r²SCAN gives Cr$_{4}$GaW [F$\bar{4}$3m, no. 216] a tungsten 5d occupation number per atom of 5.0, a W 5d-band center vs. E$_{F}$ (occupied states) of -2.70 eV, a chromium 3d occupation number per atom of 5.2, a Cr 3d-band center vs. E$_{F}$ (occupied states) of -2.37 eV, a gallium 4s occupation number per atom of 1.0 and a Ga 4s-band center vs. E$_{F}$ (occupied states) of -8.09 eV.

r²SCAN gives O$_{2}$PtRb [Cmcm, no. 63] a rubidium 4p occupation number per atom of 6.0, a mean energy of the filled rubidium 4p states measured from the valence band edge of -10.41 eV, a platinum 5d occupation number per atom of 8.0, a mean energy of the filled platinum 5d states measured from the valence band edge of -2.84 eV, an oxygen 2p occupation number per atom of 4.9 and a mean energy of the filled oxygen 2p states measured from the valence band edge of -3.71 eV.

r²SCAN predicts that FeS$_{2}$Ti$_{6}$ [P$\bar{6}$2m, no. 189] has a titanium 3d occupation number per atom of 3.0, a Ti 3d-band center vs. E$_{F}$ (occupied states) of -1.64 eV, an iron 3d occupation number per atom of 6.9, a Fe 3d-band center vs. E$_{F}$ (occupied states) of -2.12 eV, a sulfur 3p occupation number per atom of 4.6 and a S 3p-band center vs. E$_{F}$ (occupied states) of -6.11 eV.

r²SCAN gives Nb$_{5}$Sb [Cmmm, no. 65] a niobium 4d occupation number per atom of 4.3, a Nb 4d-band center vs. E$_{F}$ (occupied states) of -1.88 eV, an antimony 5s occupation number per atom of 1.4, a Sb 5s-band center vs. E$_{F}$ (occupied states) of -10.78 eV, an antimony 5p occupation number per atom of 3.4 and a Sb 5p-band center vs. E$_{F}$ (occupied states) of -4.27 eV.

r2SCAN+rVV10 gives Ba2ThS4 [Pbam] a barium 5p occupation number per atom of 6.0, a mean energy of the filled barium 5p states measured from the valence band edge of -11.57 eV, a thorium 6d occupation number per atom of 2.2, a thorium 5f occupation number per atom of 0.6, a mean energy of the filled thorium 5f states measured from the valence band edge of -0.71 eV and a sulfur 3p occupation number per atom of 5.1.

r²SCAN gives NiRuY$_{6}$ [Pmc2$_{1}$, no. 26] an yttrium 4d occupation number per atom of 2.0, an Y 4d-band center vs. E$_{F}$ (occupied states) of -1.44 eV, a nickel 3d occupation number per atom of 8.9, a Ni 3d-band center vs. E$_{F}$ (occupied states) of -2.00 eV, a ruthenium 4d occupation number per atom of 7.6 and a Ru 4d-band center vs. E$_{F}$ (occupied states) of -2.07 eV.

r²SCAN gives Ca2LaMg9 [R-3m] a lanthanum 5d occupation number per atom of 2.9, a La 5d-band center vs. E$_{F}$ (occupied states) of -1.22 eV, a lanthanum 4f occupation number per atom of 0.1 and a La 4f-band center vs. E$_{F}$ (occupied states) of -0.76 eV.

r²SCAN gives N$_{2}$NiY$_{2}$ [I4/mmm, no. 139] an yttrium 4d occupation number per atom of 1.6, an Y 4d-band center vs. E$_{F}$ (occupied states) of -2.94 eV, a nickel 3d occupation number per atom of 8.7, a Ni 3d-band center vs. E$_{F}$ (occupied states) of -1.58 eV, a nitrogen 2p occupation number per atom of 4.2 and a N 2p-band center vs. E$_{F}$ (occupied states) of -3.41 eV.

r2SCAN+rVV10 gives AcCe$_{2}$K$_{3}$Se$_{6}$ [C2/m, no. 12] an actinium 5f occupation number per atom of 0.4, a mean energy of the filled actinium 5f states measured from the valence band edge of -2.29 eV, a selenium 4p occupation number per atom of 4.8 and a mean energy of the filled selenium 4p states measured from the valence band edge of -2.53 eV.

r²SCAN predicts that As$_{2}$O$_{4}$Sn [P2$_{1}$/c, no. 14] has an arsenic 4p occupation number per atom of 1.7, a mean energy of the filled arsenic 4p states measured from the valence band edge of -4.76 eV, an oxygen 2p occupation number per atom of 4.9 and a mean energy of the filled oxygen 2p states measured from the valence band edge of -4.24 eV.

r²SCAN predicts that Al$_{4}$Pd$_{2}$ScY [Amm2, no. 38] has an aluminum 3p occupation number per atom of 2.3 and an Al 3p-band center vs. E$_{F}$ (occupied states) of -2.85 eV.

r2SCAN+rVV10 gives AsSb$_{2}$Te$_{6}$Tl$_{3}$ [C2/m, no. 12] a tellurium 5s occupation number per atom of 1.8, a mean energy of the filled tellurium 5s states measured from the valence band edge of -11.18 eV, a tellurium 5p occupation number per atom of 4.2 and a mean energy of the filled tellurium 5p states measured from the valence band edge of -2.65 eV.

r²SCAN predicts that AuCs$_{3}$Ge$_{4}$ [Pmmn, no. 59] has a germanium 4p occupation number per atom of 2.9 and a mean energy of the filled germanium 4p states measured from the valence band edge of -1.91 eV.

r2SCAN+rVV10 predicts that BaNa$_{4}$Se$_{6}$Si$_{2}$ [C2, no. 5] has a barium 5p occupation number per atom of 6.0, a mean energy of the filled barium 5p states measured from the valence band edge of -12.11 eV, a silicon 3p occupation number per atom of 2.4, a selenium 4p occupation number per atom of 5.0 and a mean energy of the filled selenium 4p states measured from the valence band edge of -1.61 eV.

r²SCAN predicts that Na4Al3Si3O12Cl [P-43n] has a chlorine 3p occupation number per atom of 5.8 and a mean energy of the filled chlorine 3p states measured from the valence band edge of -0.48 eV.

r²SCAN gives K2TeF7 [C2/c] a potassium 3p occupation number per atom of 6.0, a mean energy of the filled potassium 3p states measured from the valence band edge of -11.87 eV, a tellurium 5s occupation number per atom of 1.3, a mean energy of the filled tellurium 5s states measured from the valence band edge of -9.34 eV, a tellurium 5p occupation number per atom of 1.2 and a mean energy of the filled tellurium 5p states measured from the valence band edge of -6.88 eV.